| Compound | Case | Functional | Remark | Result |
|---|---|---|---|---|
| the reaction cyclo[C(CH2CH3)CH2CH2CH2CH2]* → cyclo[C(CH2CH3)CH2CH2CH2CH]* + H* on Co/Si-terminated CoSi2(110) | - | harmonic transition-state theory on r²SCAN+rVV10//rev-vdW-DF2 | the same calculation in rev-vdW-DF2 missed its lab check on barriers | log10(k<sub>f</sub>/s⁻¹) at 200 °C 8.0; log10(k<sub>f</sub>/s⁻¹) at 300 °C 8.9; log10(k<sub>f</sub>/s⁻¹) at 400 °C 9.6; log10 of the reverse rate constant in s⁻¹ at 300 °C, per site at unit coverages 5.6 |
| the reaction Al(EtCp)(CH3)* → Al(EtCp)* + CH3* on Al-terminated NiAl(100) | - | harmonic transition-state theory on optB88-vdW//rev-vdW-DF2 | the same calculation in rev-vdW-DF2 missed its lab check on barriers; an adsorbate's ring lies on the surface, and has nearly left its metal | log10(k<sub>f</sub>/s⁻¹) at 200 °C 4.6; log10(k<sub>f</sub>/s⁻¹) at 300 °C 6.0; log10(k<sub>f</sub>/s⁻¹) at 400 °C 7.0; log10 of the reverse rate constant in s⁻¹ at 300 °C, per site at unit coverages 3.1 |
| reaction Rh(C2H4)2(Cp)* → Rh(C2H4)(Cp)* + C2H4* on Rh(211) precovered with 1.7 (Cp) per nm² | 1.78 nm² cell | harmonic transition-state theory on optB88-vdW//rev-vdW-DF2 | the same calculation in rev-vdW-DF2 missed its lab check on clean surfaces' barriers; the layer rearranges into a higher form than its reference, and a lower one may exist; an adsorbate's ring lies on the surface, and has nearly left its metal; an adsorbed state may be short-lived; the search may have missed a lower arrangement of the layer; may be too fast, as any rise to the separated fragments isn't counted | log10(k<sub>f</sub>/s⁻¹) at 200 °C 12.5; log10(k<sub>f</sub>/s⁻¹) at 300 °C 12.5; log10(k<sub>f</sub>/s⁻¹) at 400 °C 12.5 |
| CH<sub>3</sub>CH(CH<sub>2</sub>)CH<sub>3</sub> elimination step Al(CH<sub>3</sub>CH(CH<sub>2</sub>)CH<sub>3</sub>)(Cp)* ⟶ Al(Cp)* + CH<sub>3</sub>CH(CH<sub>2</sub>)CH<sub>3</sub>* on a Ni<sub>2</sub>Al<sub>3</sub>(10-11) slab with Al termination | - | harmonic transition-state theory on RPBE//rev-vdW-DF2 | - | log10(k<sub>f</sub>/s⁻¹) at 200 °C 8.8; log10(k<sub>f</sub>/s⁻¹) at 300 °C 9.6; log10(k<sub>f</sub>/s⁻¹) at 400 °C 10.1; log10 of the reverse rate constant in s⁻¹ at 300 °C, per site at unit coverages -0.8 |
| H<sub>2</sub>O* + F* → HF* + OH* over Al/Cu-terminated η2-CuAl(001), axes labelled so that b < c < a | - | harmonic transition-state theory on RPBE//rev-vdW-DF2 | a lower minimum lies just before the saddle | log10(k<sub>f</sub>/s⁻¹) at 200 °C, per site at unit coverages 2.5; log10(k<sub>f</sub>/s⁻¹) at 300 °C, per site at unit coverages 4.5; log10(k<sub>f</sub>/s⁻¹) at 400 °C, per site at unit coverages 6.0 |
| Ir(CH<sub>2</sub>CHCH<sub>2</sub>)<sub>3</sub>* → Ir(CH<sub>2</sub>CHCH<sub>2</sub>)<sub>2</sub>* + CH<sub>2</sub>CHCH<sub>2</sub>* on Ir(111) precovered with 5.0 O atoms/nm² | 1.61 nm² cell | harmonic transition-state theory on RPBE//rev-vdW-DF2 | DFT didn't follow the whole path; may be too fast, as any rise to the separated fragments isn't counted; the reactant is unbound in this method, so this means little | log10(k<sub>f</sub>/s⁻¹) at 200 °C 8.3; log10(k<sub>f</sub>/s⁻¹) at 300 °C 9.1; log10(k<sub>f</sub>/s⁻¹) at 400 °C 9.6 |
| the reaction Ru(C2H5)Cp(CO)2* + H* → RuCp(CO)2* + C2H6* on Ru(10-11) | - | harmonic transition-state theory on rev-vdW-DF2 | this method missed its lab check on barriers; the barrier may be far too high, as the path may not begin at the reactant's lowest pose | log10(k<sub>f</sub>/s⁻¹) at 200 °C, per site at unit coverages -5.7; log10(k<sub>f</sub>/s⁻¹) at 300 °C, per site at unit coverages -2.3; log10(k<sub>f</sub>/s⁻¹) at 400 °C, per site at unit coverages 0.1; log10 of the reverse rate constant in s⁻¹ at 300 °C, per site at unit coverages -9.9 |
| *SiCl<sub>3</sub>OCH(CH<sub>3</sub>)<sub>2</sub> → *SiCl<sub>2</sub>OCH(CH<sub>3</sub>)<sub>2</sub> + *Cl on the Si/Ti-terminated Ti<sub>5</sub>Si<sub>3</sub>(0001) facet | - | harmonic transition-state theory on r²SCAN+rVV10//rev-vdW-DF2 | the same calculation in rev-vdW-DF2 missed its lab check on barriers; run without spin, with rev-vdW-DF2's change with spin added; the program warned about an electronic state; an earlier saddle may be higher; further bonds break past the saddle | log10(k<sub>f</sub>/s⁻¹) at 200 °C 11.8; log10(k<sub>f</sub>/s⁻¹) at 300 °C 11.9; log10(k<sub>f</sub>/s⁻¹) at 400 °C 12.0; log10 of the reverse rate constant in s⁻¹ at 300 °C, per site at unit coverages -9.2; log₁₀ of the surface reaction probability per collision from the gas phase at 300 °C 0.0 |
| the reaction Ru(acac)2(CO)2* → Ru(acac)2(CO)* + CO* on Al-terminated RuAl(100) precovered with 1.9 acac per nm² | 1.61 nm² cell, acac: acetylacetonate | harmonic transition-state theory on rev-vdW-DF2 | this method missed its lab check on clean surfaces' barriers; an adsorbed state may be short-lived; may be too fast, as any rise to the separated fragments isn't counted | log10(k<sub>f</sub>/s⁻¹) at 200 °C -0.1; log10(k<sub>f</sub>/s⁻¹) at 300 °C 2.1; log10(k<sub>f</sub>/s⁻¹) at 400 °C 3.7 |
| the reaction COH* → CO* + H* on Si-terminated ZrSi2(021) (axes c < a < b) | - | harmonic transition-state theory on rev-vdW-DF2 | this method missed its lab check on barriers | log10(k<sub>f</sub>/s⁻¹) at 200 °C 8.7; log10(k<sub>f</sub>/s⁻¹) at 300 °C 9.4; log10(k<sub>f</sub>/s⁻¹) at 400 °C 9.8; log10 of the reverse rate constant in s⁻¹ at 300 °C, per site at unit coverages 0.8 |
| the reaction CH3CH2CHC* → CH3CHCHC* + H* on Al/Cu-terminated θ-CuAl2(101) | - | harmonic transition-state theory on RPBE//rev-vdW-DF2 | - | log10(k<sub>f</sub>/s⁻¹) at 200 °C 2.6; log10(k<sub>f</sub>/s⁻¹) at 300 °C 4.5; log10(k<sub>f</sub>/s⁻¹) at 400 °C 5.7; log10 of the reverse rate constant in s⁻¹ at 300 °C, per site at unit coverages 7.9 |
| dissociation of adsorbed CF<sub>2</sub> into adsorbed CF and F on Mo(110) | - | harmonic transition-state theory on RPBE//rev-vdW-DF2 | no saddle, as the path falls straight to the products | log10(k<sub>f</sub>/s⁻¹) at 200 °C 12.1; log10(k<sub>f</sub>/s⁻¹) at 300 °C 12.2; log10(k<sub>f</sub>/s⁻¹) at 400 °C 12.3; log10 of the reverse rate constant in s⁻¹ at 300 °C, per site at unit coverages -8.1 |
| SiH<sub>2</sub>Cl<sub>2</sub>* → SiH<sub>2</sub>Cl* + Cl* step on a CoSi(100) slab with Co/Si termination and 3.2 Me-amd per nm² already adsorbed | 1.56 nm² cell, Me-amd: N,N'-dimethylacetamidinate | harmonic transition-state theory on RPBE//rev-vdW-DF2 | it may split as it lands; the layer has a lower arrangement that the search missed; the reactant is unbound in this method, so this means little | log10(k<sub>f</sub>/s⁻¹) at 200 °C -9.7; log10(k<sub>f</sub>/s⁻¹) at 300 °C -6.2; log10(k<sub>f</sub>/s⁻¹) at 400 °C -3.7 |
| step NiCl<sub>2</sub>* + Si* → NiCl* + SiCl* on Si-terminated NiSi<sub>2</sub>(111) at a pre-existing Si coverage of 15.6 per nm² | 1.15 nm² cell | harmonic transition-state theory on rev-vdW-DF2 | this method missed its lab check on clean surfaces' barriers; an adsorbed state may be short-lived; it may split as it lands; the surface itself rearranges; a lower path, on which other bonds change too, may exist; the path may rise further; only an estimate, as no saddle converged | log10(k<sub>f</sub>/s⁻¹) at 200 °C, per site at unit coverages 7.9; log10(k<sub>f</sub>/s⁻¹) at 300 °C, per site at unit coverages 8.7; log10(k<sub>f</sub>/s⁻¹) at 400 °C, per site at unit coverages 9.3 |
| Mo(NH)(PF<sub>3</sub>)<sub>2</sub>* → Mo(NH)(PF<sub>3</sub>)* + PF<sub>3</sub>* on the Mo/N-terminated β-Mo<sub>2</sub>N(001) surface | - | harmonic transition-state theory on rev-vdW-DF2 | this method missed its lab check on barriers; only an estimate, as no saddle converged | log10(k<sub>f</sub>/s⁻¹) at 200 °C 8.4; log10(k<sub>f</sub>/s⁻¹) at 300 °C 9.2; log10(k<sub>f</sub>/s⁻¹) at 400 °C 9.7; log10 of the reverse rate constant in s⁻¹ at 300 °C, per site at unit coverages 8.6 |
| reaction SiH3N(CH3)2* → SiH2N(CH3)2* + H* on Si-terminated tetragonal MoSi2(112) precovered with 3.6 (Cp) per nm² | 1.65 nm² cell | harmonic transition-state theory on RPBE//rev-vdW-DF2 | the layer rearranges into a higher form than its reference, and a lower one may exist; the search may have missed a lower arrangement of the layer; may be too fast, as any rise to the separated fragments isn't counted; the reactant is unbound in this method, so this means little | log10(k<sub>f</sub>/s⁻¹) at 200 °C -10.7; log10(k<sub>f</sub>/s⁻¹) at 300 °C -7.1; log10(k<sub>f</sub>/s⁻¹) at 400 °C -4.5 |